Calculated properties

Formula  Space group  Method  Formation energy per atom [eV atom⁻¹]  observed
rhombohedral Fr5AgBi2  #166  r2SCAN+rVV10  -0.43  -
BaRuIn3  Pm-3m  r2SCAN  -0.39  -
monoclinic Rb2GaPuCl6  #14  r2SCAN+U  -2.04  -
TaAgAu  P4/nmm  r2SCAN  -0.10  -
cubic Na4Ag3BaF12  #204  r2SCAN  -2.43  -
Rb2SrNpS4  P2/m  r2SCAN+rVV10  -1.91  -
LaIrCuAl5  Imm2  r2SCAN  -0.65  -
monoclinic Cu3Co(PO4)4  #6  r2SCAN+U  -1.72  -
cubic Cs2AgYBr6  #225  r2SCAN+rVV10  -1.82  -
orthorhombic ordered K0.5Li0.5InO2  #63  r2SCAN  -1.84  -
AgZr4S8  F-43m  r2SCAN  -1.64  -
orthorhombic Bi2O3  #60  r2SCAN+rVV10  -1.30  Bi2O3 (P21/c): formation enthalpy -138 kcal/mol (298 K)
NaNO  P21/c  r2SCAN  -0.82  -
BaLaCuSe3  Pnma  r2SCAN+rVV10  -1.88  -
orthorhombic Ba2Au5Zn5  #47  r2SCAN  -0.44  -
fergusonite TbNbO4  -  r2SCAN  -3.48  -